Calculated properties

Task: estimate the r2SCAN+rVV10 result for hexafluorobutadiene adsorbed on bare Si0.5Ge0.5(100), with buckled dimers (p(2×2)) (adsorbed as the whole molecule, 0.82 per square nanometre) (remark: one random arrangement of the alloy).
Answer: net QTAIM charge of the adsorbate -1.18 e and adsorption-induced change in vacuum level, ΔE_vac 0.51 eV

Task: estimate the DFT-r2SCAN result for the Σ83 (735)[11-2] symmetric tilt grain boundary in diamond-cubic C (remark: not checked against measurements).
Answer: grain-boundary energy, γGB 4.520 J m-2 and interfacial excess volume per unit area 0.16 Å

Q: What does rev-vdW-DF2//r2SCAN+rVV10 give for the reaction O-H* + HfCl4 → O-HfCl3* + HCl at a full inhibitor layer of bis(dimethylamino)dimethylsilane (bound by SiMe2(NMe2)2 + H* → SiC4H12N* + C2H7N; 1.4 per nm²) on Cu₂O(100) with a bridging OH density of 5.6 nm⁻², as a model of the native oxide on Cu (1.43 nm² surface unit cell) (remark: not checked against measurements)?
A: The transition-state energy referenced to the reactants at infinite separation is -0.16 eV, the activation barrier from the adsorbed state is 1.05 eV, the transition-state destabilization by the inhibitor (positive if raised), inhibited minus uninhibited surface at their respective best sites is 0.36 eV, the ΔE_rxn (separated reactants → adsorbed products) is -0.39 eV and the ΔEr for non-interacting reactants going to non-interacting products is -0.28 eV.

Task: estimate the rev-vdW-DF2 result for Ga(NEt2)3 adsorbed on bare Cu(111) (coverage 0.67 per nm², intact) (remark: the same calculation in r2SCAN+rVV10 missed its lab check; counts from the monomer, though the vapour can be largely dimers).
Answer: adsorption energy, defined as E(adsorbate/surface) − E(surface) − E(free adsorbate) -1.67 eV

Q: What does HISS give for a single O₂ molecule in an interstitial position in amorphous InGaZnO₄ cooled from the melt at 3 K/ps (void-adjacent site where it sits as triplet O₂ in charge state 0, neither O bonded to a metal) (remark: a learned potential made the glass; not checked against measurements, and a related check on crystals missed; one site in one model; includes a lasting rearrangement of the glass)?
A: The (-2/0) charge transition level below the CBM is 0.68 eV, the (-1/0) charge transition level below the CBM is 0.82 eV and the (-2/-1) charge transition level below the CBM is 0.53 eV.

Task: estimate the ωB97M-V/SMD//B3LYP-D4 with no outer waters result for the [MoO(OH)₄]⁻ anion in water (distorted square pyramidal, doublet).
Answer: Mo–oxo Wiberg bond index 1.70 and WBI(Mo–OH) 0.65

Task: estimate the harmonic transition-state theory on RPBE//rev-vdW-DF2 result for dissociation of adsorbed CH₃CH₂CH₃ into CH₃CH₂CH₂* and H* on Al-terminated Al₃Ti(110).
Answer: common logarithm of the rate constant of the back reaction in s⁻¹ per site, at 300 °C and unit coverages 4.0 and log10 of the reaction probability per gas-surface collision at 300 °C -19.7

Q: What does scalar-relativistic LDA give for a free pair of neutral helium and arsenic atoms (pair energy minus the sum of the isolated-atom energies, lowest state found) (remark: not checked against measurements)?
A: The interatomic potential energy U(r) at r = 0.7 Å is 55.39 eV, the interatomic potential energy U(r) at r = 0.8 Å is 33.21 eV, the interatomic potential energy U(r) at r = 0.9 Å is 20.17 eV, the interatomic potential energy U(r) at r = 1 Å is 12.48 eV, the interatomic potential energy U(r) at r = 1.1 Å is 7.932 eV and the interatomic potential energy U(r) at r = 1.2 Å is 5.226 eV.

Q: What does rev-vdW-DF2 give for pseudomorphic V on fcc Co(111) (remark: the same calculation in r2SCAN+rVV10 missed its lab check on wetting; the program warned about an electronic state)?
A: The average energy per atom to desorb the whole first monolayer as free atoms is 5.19 eV.

Task: estimate the r2SCAN on r2SCAN+rVV10 geometries result for one Ar atom in amorphous SiOₓ with x = 1.75 (modelled as Si40O70) (at one cell's lowest site, centred 3.17 Å from the nearest atom of the undisturbed glass, closest contact Ar to O 3.24 Å) (remark: not checked against measurements; the glass is a bond-switching model).
Answer: solution energy (relative to the free gas, negative if bound) -0.06 eV

Task: estimate the PBE0-D3(BJ)//ωB97X-D3(BJ) result for gaseous V(OH)2 (name: dihydroxovanadium) (remark: not checked against measurements).
Answer: vertical IP 7.81 eV, adiabatic IP 7.60 eV and EA_vert 0.08 eV

Q: What does transition-state theory on r2SCAN+rVV10 give for one CO molecule in densified vitreous SiO₂ (one amorphous cell, at its Si8O8 ring bottleneck, nearest atom 1.67 Å from the center in the gas-free matrix, minimum penetrant–matrix distance C–O 2.42 Å) (remark: not checked against measurements; the glass is a bond-switching model; uncertain by an order of magnitude or more; a real film may be far more permeable)?
A: The log₁₀ gas permeability in mol·m/(m²·s·Pa), that cell, dilute limit, 25 °C is -44.2, the log₁₀ gas permeability in mol·m/(m²·s·Pa), that cell, dilute limit, 200 °C is -33.7, the log₁₀ gas permeability in mol·m/(m²·s·Pa), that cell, dilute limit, 400 °C is -28.4 and the log₁₀ gas permeability in mol·m/(m²·s·Pa), that cell, dilute limit, 900 °C is -22.8.

Task: estimate the HSE06 (partly with r2SCAN force constants) + T-matrix and Boltzmann transport result for silicon replacing aluminum (Si_Al) in cubic aluminum antimonide (charge state +1, free-carrier scattering neglected, defect concentration 1 × 10²⁰ cm⁻³) (remark: the same calculation in r2SCAN missed its lab check on dopants that give free carriers; the defect's scattering is probably a little low).
Answer: LTC at 300 K with the defect modelled solely by changes in interatomic force constants 51.0 W/mK

Q: What does r2SCAN+SOC give for Cu3Au-type TaIr₃ (remark: not checked against measurements)?
A: The total EPC strength λ is 0.209, the λtr is 0.209 and the ωln (log-averaged phonon frequency) is 18.7 meV.

Task: estimate the r2SCAN+SOC result for B2 ScRu (space group Pm-3m) (remark: not checked against measurements).
Answer: Fermi surface area (both spin channels included) 46.2 Å⁻², average carrier speed at the Fermi level 7.54 ×10⁵ m/s and Fermi-level DOS per atom 0.750 states/(eV atom)

Q: What does DFT-PBEsol give for tetragonal P42/nmc Hf₀.₅Zr₀.₅O₂ with Y substituting 12.5% of the cation sites and charge-compensating vacancies on 3.12% of the O sites (unstressed, disorder represented by a single Hf₁₄Zr₁₄Y₄O₆₂ quasirandom cell)?
A: The shortest lattice parameter of the pseudocubic cell is 5.099 Å, the middle pseudocubic lattice parameter is 5.102 Å and the longest pseudocubic axis is 5.137 Å.

Q: What does HSE06 on r2SCAN geometries give for an O atom (bonded to 2 In and 2 Zn; 3.06 Å from the defect) at an O vacancy holding one H (charge +1; as H on metal; the missing O was bonded to 2 In and 2 Zn; nearest metals Zn at 2.0 Å, In at 2.3 Å, Zn at 2.4 Å, In at 2.5 Å and Zn at 2.9 Å) in amorphous In-Ga-Zn oxide (In:Ga:Zn = 5:1:6) (remark: such values missed their lab check; a learned potential made the glass)?
A: The C_Q (e²qQ/h) of ¹⁷O is -3.45 MHz.

Task: estimate the LAK + Boltzmann transport with a constant mean free path result for La₂Ir₇ (space group R-3m) (r2SCAN-relaxed structure) (remark: the same calculation in r2SCAN missed its lab check).
Answer: apparent carrier concentration from the magnitude of the mean Hall coefficient at 295 K 2.95 ×10²² cm⁻³ and Hall-effect mobility at 295 K per nm of carrier mean free path 1.30 cm2/V·s

Q: What does HSE06 (relaxed in HSE06) give for O-site N in amorphous In-Zn mixed oxide ([In]:[Zn] = 2:1) (remark: a learned potential made the glass; not checked against measurements, and a related check on crystals missed; the sites that gave a value needn't be typical)?
A: The O vacancy filling energy standard deviation across sites (½N₂ as the source, initial charge 0, final charge -1, Fermi energy at the CBM) is 0.61 eV.

Q: What does vdW-DF2 give for trimethyl(pyrrolidino)silane adsorbed on W(110), with half a layer of O in threefold hollows (2×1) (adsorbed as the whole molecule, 0.88 per square nanometre) (remark: not checked against measurements)?
A: The adsorption energy, defined as E(adsorbate/surface) − E(surface) − E(free adsorbate) is -0.77 eV.

Q: What does a collision-limit estimate on PBE0-D3(BJ) give for the gas-phase reaction BCl2(O2CH) → BCl2 + O2CH (remark: not checked against measurements)?
A: The upper-limit estimate of log10(k∞ / s⁻¹) at T = 200 °C is -38.0, the upper-limit estimate of log10(k∞ / s⁻¹) at T = 300 °C is -28.1 and the upper-limit estimate of log10(k∞ / s⁻¹) at T = 400 °C is -21.1.

Q: What does ωB97M-V//ωB97X-D3(BJ) give for gaseous RhI(CO)2 (name: dicarbonyliodorhodium) (remark: not checked against measurements; probably a little low, as the bonds to iodine come out too short)?
A: The EA_vert is 1.85 eV and the VDE of the anion is 2.82 eV.

Task: estimate the ωB97M-V/SMD//B3LYP-D4 result for the aqueous cleavage of the Si-O bond of SiF3-OSi(OH)2F (a cluster model of SiO2) by HF with H3O⁺ (3 further explicit waters, etchant at 1 mol/L, its parts already together, associative path) (remark: this method missed its lab check; the change with temperature is unreliable).
Answer: ΔG‡(80 °C, largest rise from reactants or any earlier minimum) 53.4 kJ mol⁻¹ and log₁₀(k_TST/s⁻¹) per bond (80 °C, [preassociated etchant] = 1 M) 5.0

Q: What does rev-vdW-DF2 with HSE06 band edges give for lanthanum replacing magnesium (La_Mg) in sellaite (magnesium fluoride) (atoms exchanged with reservoirs of the pure elements) (remark: not converged with the cell's size; not checked against measurements)?
A: The midgap formation energy is -0.57 eV and the equilibrium charge state for a mid-gap Fermi level is 1 e.

Q: What does HISS give for the N_O defect in a-In-Ga-Zn-O with a cation ratio of In:Ga:Zn = 2:1:1 (O site originally coordinated by two Ga (1.86, 1.88 Å), one Zn (2.10 Å) and one In (2.14 Å)) (remark: a learned potential made the glass; not checked against measurements, and a related check on crystals missed; one site in one model)?
A: The (-1/+1) charge transition level below the CBM is 1.44 eV and the (-1/+1) charge transition level above the VBM is 1.72 eV.

Q: What does RPBE//rev-vdW-DF2 give for H(ads) on Al₃Sc(111) with Al/Sc termination and 8.6 Cl(ads) per nm² already present (1.16 nm² surface supercell) (remark: the same calculation in rev-vdW-DF2 missed its lab check on clean surfaces)?
A: The formation energy relative to H₂(g) is -0.12 eV and the adsorption energy penalty vs. the clean surface (positive = weaker binding) is 0.18 eV.

Q: What does LDA on r2SCAN+rVV10 geometries give for an M-phase (P21/c) Hf₀.₅Zr₀.₅O₂ (110) film with 8 layers of metal ions and vacuum on both sides (Hf/Zr alternating plane by plane, εxx = εyy = -3%, unpassivated) (remark: not checked against measurements)?
A: The E_surf (mean of both faces, relative to the equally strained crystal) is 1.79 J m-2, the energy relative to the unstrained bulk monoclinic (P21/c) phase is 534.5 meV per cation, the bulk energy difference ΔE (equally strained parent crystal minus unstrained monoclinic P21/c) is 31.7 meV per cation and the vacuum-level difference ΔE_vac between the two sides (absolute value) is 0.04 eV.

Task: estimate the DFT (LDA) result for vacancy-compensated K-doped ZrO₂ (monoclinic, P21/c) with 6.25% K on cation sites and 4.69% vacancies on O sites (unstressed, disorder represented by a single Zr₃₀K₂O₆₁ quasirandom cell) (remark: not checked against measurements).
Answer: average high-frequency dielectric constant ε∞ 5.12

Task: estimate the vdW-DF2 result for ethanethiol adsorbed on clean Mo(110) (coverage 0.89 per nm², reacted: split into C2H5S (on Mo) and H (on Mo), 1 S-H bond opened) (remark: the same calculation in r2SCAN+rVV10 missed its lab check; other products may be lower).
Answer: adsorption energy of the reacted state relative to the gas-phase molecule (negative if exothermic) -2.53 eV

Task: estimate the harmonic transition-state theory on rev-vdW-DF2 result for the reaction Ru(CH3)Cp(CO)* → Ru(CH3)(Cp)* + CO* on Ru(0001) (remark: this method missed its lab check on barriers).
Answer: log10 k_fwd (s⁻¹) at 200 °C 11.1, log10 k_fwd (s⁻¹) at 300 °C 11.5, log10 k_fwd (s⁻¹) at 400 °C 11.8 and common logarithm of the rate constant of the back reaction in s⁻¹ per site, at 300 °C and unit coverages 6.4

Q: What does r2SCAN+rVV10 give for the etch step (*Ge)2(*GeH)GeH + HF(g) + H2O(g) → (*Ge)2(*GeH)GeF + H2(g) + H2O(g) (HF replacing H, with H2O as the proton's relay) on (100) germanium with a 2×1 dimer reconstruction and every dimer atom singly H-terminated (1.28 nm² supercell)?
A: The μ⊥(TS) − μ⊥(initial surface) per cell, positive toward the vacuum is 0.03 e Å, the partial atomic charge (Hirshfeld) of the reacting Ge in the transition structure is 0.17 e, the partial atomic charge (Hirshfeld) of the reacting F in the transition structure is -0.25 e, the partial atomic charge (Hirshfeld) of the reacting O in the transition structure is -0.18 e and the Δμ⊥ per cell (outward positive, post-step minus pre-step surface, any gas product gone) is -0.22 e Å.

Q: What does DFT (LDA) give for an AbA AbA-stacked WSe₂ bilayer at 0° twist (under a normal load of 8 GPa, stacking sequence read from the bottom, uppercase = anion) (remark: not checked against measurements)?
A: The generalized stacking fault energy (enthalpy) relative to AbA BcB is 359.87 meV per unit cell and the interlayer distance between facing atomic planes is 3.219 Å.